DFT results

[PET-OMAD-S (machine-learned potential)] Pb₇S₅Se₂ (I4/mmm, no. 139), neutral S-on-Se antisite, 28-site supercell, all Δμ = 0 relative to the elemental phases: formation energy = -0.05 eV
[SevenNet-0 (machine-learned potential)] Au₅Ag₂Zn₅ (C2/m, no. 12), neutral Au-site vacancy (next to 2 Ag, 3 Au and 7 Zn), 36-site supercell, all Δμ = 0 relative to the elemental phases: formation energy = 0.68 eV
[r²SCAN] CaV₄O₈ (P1, no. 1), neutral O interstitial, 26-site supercell, all Δμ = 0 relative to the elemental phases (remark: doubtful: the cells may differ in a second way, such as a distortion that only some of them made, so their differences needn't come from the stated change): formation energy = -1.27 eV
[PBEsol] V₃W (P4/mmm, no. 123), neutral vanadium-on-W antisite, 32-atom cell, W-rich growth conditions: formation energy = 0.20 eV
[r²SCAN] In3AlN4 (Pc), neutral N vacancy (site 3 of 4), 32-atom cell, from the pure elements: formation energy = 2.70 eV
[HSE06] PdAl₅ (I4/mcm, no. 140), neutral Pd-site vacancy, 48-atom cell, Al-rich growth conditions (remark: doubtful: it includes the strain energy of another functional's geometry): formation energy = 1.40 eV
[HSE06] BaAu₂AlSn (P4/nmm, no. 129), neutral Sn-on-Au antisite (9-fold site), 30-site supercell, all Δμ = 0 relative to the elemental phases (remark: doubtful: it includes the strain energy of another functional's geometry): formation energy = 0.80 eV
[PBEsol] Sc₁₀As₃Se₃ (P31m, no. 157), neutral Sc-site vacancy (5-fold site), 48-site supercell, all Δμ = 0 relative to the elemental phases: formation energy = 1.65 eV
[PBEsol] ordered Mg₀.₄Cd₀.₆S (R3m, no. 160), neutral S-site vacancy (site 5 of 5), 30-site supercell, all Δμ = 0 relative to the elemental phases: formation energy = 3.61 eV
[r2SCAN+rVV10] MgGe₂I₆ (P1̄, no. 2), neutral Mg-site vacancy, 36-site supercell, all Δμ = 0 relative to the elemental phases: formation energy = 4.21 eV
[PBEsol+D3(BJ)] ordered Ga₀.₅Al₀.₅P₀.₇₅As₀.₂₅ (P1, no. 1), neutral Ga-on-P antisite (site 6 of 6), 32-site supercell, all Δμ = 0 relative to the elemental phases (remark: doubtful: it includes the strain energy of another functional's geometry): formation energy = 3.48 eV
[r²SCAN] Mg₂Rh₂Si (P4/mbm, no. 127), neutral Rh-site vacancy, 40-site supercell, all Δμ = 0 relative to the elemental phases: formation energy = 2.22 eV
[r2SCAN+rVV10] NbMo3S2Se6 (P3m1), neutral S vacancy (site 1 of 2), 36-atom cell, from the pure elements: formation energy = 3.59 eV
[HSE06] SrAuO₂ (C2/m, no. 12), neutral O-site vacancy (4-fold site), 24-site supercell, all Δμ = 0 relative to the elemental phases (remark: doubtful: it includes the strain energy of another functional's geometry): formation energy = 1.85 eV
[r²SCAN] Y₂PTe (R3̄m, no. 166), neutral Te-site vacancy, 28-site supercell, all Δμ = 0 relative to the elemental phases: formation energy = 3.96 eV
[PBEsol] Au7AgGa2Sb2 (I4/mmm), neutral Sb vacancy, 24-atom cell, from the pure elements: formation energy = 0.86 eV